{"compound": "pyrochlore iridate Ir2Lu2O7", "method": "DFT-r2SCAN", "molecular-field ordering temperature [K]": 270, "TCW [K]": 270}
{"compound": "NiRbPS4", "space_group": "I4/mcm", "method": "DFT-r2SCAN", "r²SCAN bandgap excluding SOC [eV]": 1.19}
{"compound": "VTl2NaCl6", "space_group": "C2/m", "method": "DFT-HSE06", "calculated band-gap energy [eV]": 2.87}
{"compound": "V2SiO5", "space_group": "Fddd", "method": "r2SCAN+U", "hole effective mass along a [m_0]": 1.9, "effective mass of holes in the b direction [m_0]": 2.3, "m*h,∥c [m_0]": 2.4}
{"compound": "ZnPtPdMg", "space_group": "F-43m", "method": "DFT-r2SCAN", "enthalpy of formation [eV per atom]": -0.72}
{"compound": "norrishite (Mn2LiKSi4O12)", "method": "r2SCAN+U", "average Bader volume of K [Å³]": 20.4, "average Bader volume of Li [Å³]": 3.0, "average Bader volume of Mn [Å³]": 8.0, "average Bader volume of Si [Å³]": 2.8, "average Bader volume of O [Å³]": 15.5}
{"compound": "Ga3Ag3Sr", "space_group": "R-3m", "method": "DFT-r2SCAN", "hyperbolic bandwidth [eV]": 0.00, "avg. Im ε_inter for λ from 800 to 2500 nm": 55}
{"compound": "Sn4Te2SeS", "space_group": "P2/m", "method": "r2SCAN+rVV10", "elastic constant C44 [GPa]": 48.5, "elastic constant C55 [GPa]": 49.6, "elastic constant C66 [GPa]": 34.6, "elastic constant C15 [GPa]": -22.9, "elastic constant C25 [GPa]": 20.6, "elastic constant C35 [GPa]": 0.4}
{"compound": "In9Pd4Mg11", "space_group": "Cmmm", "method": "DFT-r2SCAN", "Pd 4d orbital occupancy per atom": 9.6, "Pd 4d-band center vs. EF (occupied states) [eV]": -3.39, "In 5s orbital occupancy per atom": 1.4, "In 5s-band center vs. EF (occupied states) [eV]": -5.60, "In 5p orbital occupancy per atom": 2.8, "In 5p-band center vs. EF (occupied states) [eV]": -3.01}
{"compound": "NiLaSrO4", "space_group": "Cmcm", "method": "r2SCAN+U", "compression modulus [GPa]": 147}
{"compound": "Rh2BaGeP", "space_group": "I4mm", "method": "DFT-r2SCAN", "reflectance at a wavelength of 450 nm [%]": 36, "reflectance at a wavelength of 550 nm [%]": 45, "reflectance at a wavelength of 633 nm [%]": 43, "reflectance at a wavelength of 650 nm [%]": 44}
{"compound": "Ga2Y5Sb", "space_group": "I4/mcm", "method": "DFT-r2SCAN", "imaginary part of the interband dielectric function at 3 eV": 9.7, "imaginary part of the interband dielectric function at 5 eV": 7.7}
{"compound": "BiY3O3", "space_group": "C2/m", "method": "DFT-r2SCAN", "elastic constant C11 [GPa]": 159, "elastic constant C12 [GPa]": 77.9, "elastic constant C13 [GPa]": 62.1, "elastic constant C22 [GPa]": 199, "elastic constant C23 [GPa]": 79.8, "elastic constant C33 [GPa]": 147}
{"compound": "C7H5Br2NO", "space_group": "P212121", "method": "r2SCAN+rVV10", "C 2p orbital occupancy per atom": 2.6, "mean energy of the filled carbon 2p states measured from the valence band edge [eV]": -4.75, "H 1s orbital occupancy per atom": 0.7, "mean energy of the filled hydrogen 1s states measured from the valence band edge [eV]": -5.97, "O 2p orbital occupancy per atom": 4.7, "mean energy of the filled oxygen 2p states measured from the valence band edge [eV]": -2.92}
{"compound": "CrRaTeO6", "space_group": "C2", "method": "r2SCAN shifted to the HSE06 gap", "long-wavelength limit of the optical refractive index n∞": 1.92, "high-frequency relative permittivity": 3.68, "refractive index at 589 nm": 1.97, "double refraction at long wavelengths": 0.124, "Δn at 589 nm": 0.150, "Abbe coefficient": 20}
{"compound": "Al2Ag2La", "space_group": "P4/nmm", "method": "DFT-r2SCAN", "ωp [eV]": 4.71, "√⟨v_F²⟩ [×10⁵ m/s]": 5.56, "bulk resistivity × electron mean free path [×10⁻¹⁶ Ω m²]": 13.3, "ħω_p,min [eV]": 3.88, "maximum plasma frequency [eV]": 5.07, "figure of merit ρλ along the optimal transport axis [×10⁻¹⁶ Ω m²]": 11.5}
{"compound": "Cu3NiCa2", "space_group": "P63/mmc", "method": "DFT-r2SCAN", "hyperbolic bandwidth [eV]": 0.00, "avg. Im ε_inter for λ from 800 to 2500 nm": 40}
{"compound": "Au2ZnO4", "space_group": "I41/amd", "method": "DFT-r2SCAN", "magnitude of e²qQ/h at the O site [MHz]": 9.99, "highest nuclear quadrupole resonance frequency of oxygen [MHz]": 2.99}
{"compound": "Y3TiO5(OH)3", "space_group": "P21/m", "method": "DFT-r2SCAN", "enthalpy of formation [eV per atom]": -2.99}
{"compound": "AlZnAuTi", "space_group": "Pmmm", "method": "DFT-r2SCAN", "electric field gradient (EFG) Vzz at titanium nuclei [×10²¹ V/m²]": -0.57, "asymmetry parameter of the electric field gradient at Ti": 0.28, "magnitude of e²qQ/h at the Ti site [MHz]": 3.40, "highest nuclear quadrupole resonance frequency of titanium [MHz]": 0.724, "electric field gradient (EFG) Vzz at zinc nuclei [×10²¹ V/m²]": 3.41, "asymmetry parameter of the electric field gradient at Zn": 0.70}
{"compound": "LaPd4Ag", "space_group": "F-43m", "method": "DFT-r2SCAN", "average Bader volume of La [Å³]": 19.6, "average Bader volume of Pd [Å³]": 17.8, "average Bader volume of Ag [Å³]": 19.6}
{"compound": "Ru19Y5P12", "space_group": "P-62m", "method": "DFT-r2SCAN", "Fermi-level DOS projected onto Y 4d orbitals (per eV per Y atom)": 0.36, "Fermi-level DOS projected onto Ru 4d orbitals (per eV per Ru atom)": 0.56, "Fermi-level DOS projected onto P 3p orbitals (per eV per P atom)": 0.12}
{"compound": "Mg4Cu3", "space_group": "I4/mmm", "method": "DFT-r2SCAN", "hyperbolic bandwidth [eV]": 0.00, "avg. Im ε_inter for λ from 800 to 2500 nm": 25}
{"compound": "ZnCo2Zr", "space_group": "P4/mmm", "method": "DFT-r2SCAN", "unscreened Drude ħω_p [eV]": 1.44, "lowest of the three principal unscreened plasma energies [eV]": 1.37, "lowest plasmon energy [eV]": 15.35, "solar absorptance of an opaque sample [%]": 43, "VLT (10 nm film) [%]": 17, "hyperbolic bandwidth [eV]": 0.00}